Calculated properties

Ca2Fe2O5 in Pbam / r2SCAN+U / Fe 3d electron count per atom (filled states): 5.7 / mean energy of the filled iron 3d states measured from the valence band edge: -5.27 eV / O 2p electron count per atom (filled states): 5.3 / mean energy of the filled oxygen 2p states measured from the valence band edge: -2.44 eV
Mg$_2$SnF$_6$ in P$\bar{3}$1m / r2SCAN / Sn 5s electron count per atom (filled states): 1.9 / mean energy of the filled tin 5s states measured from the valence band edge: -3.03 eV / Sn 5p electron count per atom (filled states): 0.6 / mean energy of the filled tin 5p states measured from the valence band edge: -4.66 eV / F 2p electron count per atom (filled states): 5.8 / mean energy of the filled fluorine 2p states measured from the valence band edge: -3.96 eV
ZnRuSbO6 in P42nm / r2SCAN / Sb 5p electron count per atom (filled states): 1.0 / mean energy of the filled antimony 5p states measured from the valence band edge: -5.38 eV / O 2p electron count per atom (filled states): 5.0 / mean energy of the filled oxygen 2p states measured from the valence band edge: -3.24 eV
Ba8Bi5At in I-4 / r2SCAN+rVV10 / At 6p electron count per atom (filled states): 5.7 / mean energy of the filled astatine 6p states measured from the valence band edge: -4.16 eV
C$_8$H$_{18}$Cl$_2$N$_2$O$_2$Zn in P$\bar{1}$ / r2SCAN+rVV10 / C 2p electron count per atom (filled states): 2.8 / mean energy of the filled carbon 2p states measured from the valence band edge: -5.17 eV / O 2p electron count per atom (filled states): 4.5 / mean energy of the filled oxygen 2p states measured from the valence band edge: -3.68 eV / Cl 3p electron count per atom (filled states): 5.7 / mean energy of the filled chlorine 3p states measured from the valence band edge: -1.32 eV
Ba$_4$CaCu$_2$Fe$_4$F$_{28}$ in C2 / r2SCAN+U / Ba 5p electron count per atom (filled states): 6.0 / mean energy of the filled barium 5p states measured from the valence band edge: -9.60 eV / Cu 3d electron count per atom (filled states): 8.8 / mean energy of the filled copper 3d states measured from the valence band edge: -4.82 eV / Fe 3d electron count per atom (filled states): 5.5 / mean energy of the filled iron 3d states measured from the valence band edge: -5.45 eV
TlBa$_2$PuO$_6$ in C2/m / r2SCAN+U / Tl 6s electron count per atom (filled states): 1.7 / mean energy of the filled thallium 6s states measured from the valence band edge: -3.57 eV / Tl 6p electron count per atom (filled states): 0.7 / mean energy of the filled thallium 6p states measured from the valence band edge: -3.15 eV / Ba 5p electron count per atom (filled states): 5.9 / mean energy of the filled barium 5p states measured from the valence band edge: -11.58 eV
C$_4$H$_8$N$_3$O$_3$P in P2$_1$ / r2SCAN+rVV10 / O 2p electron count per atom (filled states): 5.0 / mean energy of the filled oxygen 2p states measured from the valence band edge: -2.96 eV / N 2p electron count per atom (filled states): 3.7 / mean energy of the filled nitrogen 2p states measured from the valence band edge: -4.96 eV
Y$_4$Ag$_2$InAl in R$\bar{3}$m / r2SCAN / Y 4d electron count per atom (filled states): 2.0 / barycentre of the filled part of the Y 4d band referenced to the Fermi energy: -1.98 eV / Ag 4d electron count per atom (filled states): 9.8 / barycentre of the filled part of the Ag 4d band referenced to the Fermi energy: -5.11 eV / In 5s electron count per atom (filled states): 1.2 / barycentre of the filled part of the In 5s band referenced to the Fermi energy: -5.85 eV
Bi$_2$Cu(SeO$_3$)$_4$ in P2$_1$/c / r2SCAN+U / Se 4p electron count per atom (filled states): 2.1 / mean energy of the filled selenium 4p states measured from the valence band edge: -4.78 eV / O 2p electron count per atom (filled states): 4.9 / mean energy of the filled oxygen 2p states measured from the valence band edge: -2.77 eV
ZrIrGe in Pnma / r2SCAN / Ge 4p electron count per atom (filled states): 3.0 / barycentre of the filled part of the Ge 4p band referenced to the Fermi energy: -4.12 eV
Ba$_2$Pt$_3$AgSi$_4$ in P$\bar{4}$m2 / r2SCAN / Si 3p electron count per atom (filled states): 3.1 / barycentre of the filled part of the Si 3p band referenced to the Fermi energy: -3.18 eV
CeIrIn$_5$ in P4/mmm / r2SCAN / In 5s electron count per atom (filled states): 1.1 / barycentre of the filled part of the In 5s band referenced to the Fermi energy: -5.74 eV / In 5p electron count per atom (filled states): 1.9 / barycentre of the filled part of the In 5p band referenced to the Fermi energy: -3.19 eV
KTl$_2$MoCl$_6$ in R$\bar{3}$m / r2SCAN+U+rVV10 / K 3p electron count per atom (filled states): 6.0 / mean energy of the filled potassium 3p states measured from the valence band edge: -12.28 eV / Tl 6s electron count per atom (filled states): 1.9 / mean energy of the filled thallium 6s states measured from the valence band edge: -3.35 eV / Tl 6p electron count per atom (filled states): 0.7 / Mo 4d electron count per atom (filled states): 4.5
V$_5$W$_7$ in C2/m / r2SCAN / V 3d electron count per atom (filled states): 3.9 / barycentre of the filled part of the V 3d band referenced to the Fermi energy: -1.50 eV / W 5d electron count per atom (filled states): 5.0 / barycentre of the filled part of the W 5d band referenced to the Fermi energy: -2.46 eV
Cu$_{10}$Mn$_2$Fe$_3$Sn$_5$S$_{20}$ in I222 / r2SCAN / Cu 3d electron count per atom (filled states): 9.7 / mean energy of the filled copper 3d states measured from the valence band edge: -1.92 eV / Mn 3d electron count per atom (filled states): 5.3 / mean energy of the filled manganese 3d states measured from the valence band edge: -3.17 eV / Fe 3d electron count per atom (filled states): 6.4 / mean energy of the filled iron 3d states measured from the valence band edge: -3.06 eV
Ag5TeS6 in C2/m / r2SCAN / Ag 4d electron count per atom (filled states): 9.7 / barycentre of the filled part of the Ag 4d band referenced to the Fermi energy: -3.87 eV / Te 5s electron count per atom (filled states): 1.9 / barycentre of the filled part of the Te 5s band referenced to the Fermi energy: -11.89 eV / Te 5p electron count per atom (filled states): 3.0 / S 3p electron count per atom (filled states): 4.7
HoAuSn in F-43m / r2SCAN / Ho 5d electron count per atom (filled states): 2.2 / mean energy of the filled holmium 5d states measured from the valence band edge: -2.93 eV / Au 5d electron count per atom (filled states): 9.5 / mean energy of the filled gold 5d states measured from the valence band edge: -5.63 eV / Sn 5s electron count per atom (filled states): 1.4 / mean energy of the filled tin 5s states measured from the valence band edge: -7.77 eV
K2MnBr4 in P21/m / r2SCAN+U+rVV10 / K 3p electron count per atom (filled states): 6.0 / mean energy of the filled potassium 3p states measured from the valence band edge: -12.27 eV / Mn 3d electron count per atom (filled states): 5.2 / mean energy of the filled manganese 3d states measured from the valence band edge: -2.82 eV / Br 4p electron count per atom (filled states): 5.7 / mean energy of the filled bromine 4p states measured from the valence band edge: -1.48 eV
Hf$_6$MnGe$_2$ in P$\bar{6}$2m / r2SCAN / Ge 4p electron count per atom (filled states): 3.1 / barycentre of the filled part of the Ge 4p band referenced to the Fermi energy: -2.87 eV
CaInIrO$_6$ in P$\bar{3}$1c / r2SCAN / In 5s electron count per atom (filled states): 0.5 / barycentre of the filled part of the In 5s band referenced to the Fermi energy: -4.87 eV / In 5p electron count per atom (filled states): 0.6 / barycentre of the filled part of the In 5p band referenced to the Fermi energy: -3.78 eV / Ir 5d electron count per atom (filled states): 5.8 / barycentre of the filled part of the Ir 5d band referenced to the Fermi energy: -5.57 eV
Ag₂Pb₂US₆ in C2/m, no. 12 / r2SCAN+rVV10 / U 5f electron count per atom (filled states): 2.8 / mean energy of the filled uranium 5f states measured from the valence band edge: -1.33 eV / S 3p electron count per atom (filled states): 4.5 / mean energy of the filled sulfur 3p states measured from the valence band edge: -2.49 eV
Cs$_3$PrDy$_2$S$_6$ in C2/m / r2SCAN+rVV10 / Cs 5p electron count per atom (filled states): 6.0 / mean energy of the filled cesium 5p states measured from the valence band edge: -7.91 eV / Pr 5d electron count per atom (filled states): 1.8 / Dy 5d electron count per atom (filled states): 1.8 / S 3p electron count per atom (filled states): 4.9 / mean energy of the filled sulfur 3p states measured from the valence band edge: -1.30 eV
Sc3Ru2Ge3 in Cmcm / r2SCAN / Ge 4p electron count per atom (filled states): 3.1 / barycentre of the filled part of the Ge 4p band referenced to the Fermi energy: -3.20 eV